First-principles data

hexagonal Ru2B3 (P63/mmc, no. 194), (10-10) surface / r2SCAN / surface energy σ: 2.67 J/m2
Y2ZrSnO6 (C2) / r2SCAN / D_calc: 5.75 g/cm³ / decomposition energy (negative if stable): 128 meV/atom / E_coh: 6.68 eV/atom
orthorhombic TiCa2O4 (Pbam, no. 55), (011) surface / r2SCAN / surface energy σ: 1.07 J/m2
rhombohedral Ir3ZrRhBi3O14 (R-3m, no. 166) / PBEsol / theoretical energy gap: 0.00 eV
rhombohedral AlMn3NaO8 (R-3m, no. 166), (01-12) surface / r2SCAN / surface energy σ: 1.12 J/m2
orthorhombic GaZnV5Ti (Cmmm, no. 65) / r2SCAN / shear modulus μ: 74 GPa / Young modulus: 187 GPa
monoclinic FeAgF5 (C2/m, no. 12) / HSE06 / formation energy from the elements: -2.04 eV/atom
monoclinic RuPoBr6 (Cm, no. 8) / r2SCAN+rVV10 / D_calc: 5.18 g/cm³ / decomposition energy (negative if stable): 71 meV/atom / E_coh: 2.64 eV/atom
monoclinic ScFe3O6 (C2/c, no. 15) / HSE06 / net spin moment: 0.00 Bohr magnetons per atom
monoclinic Nb2ZrO7 (Cm, no. 8) / r2SCAN+rVV10 / formation energy from the elements: -3.13 eV/atom
rhombohedral Al2Be7CuMn2 (R-3m, no. 166) / PBEsol / bulk modulus B: 143 GPa
trigonal CoMgC (P3, no. 143) / r2SCAN (remark: the magnetic order is undecided) / net spin moment: 0.54 Bohr magnetons per atom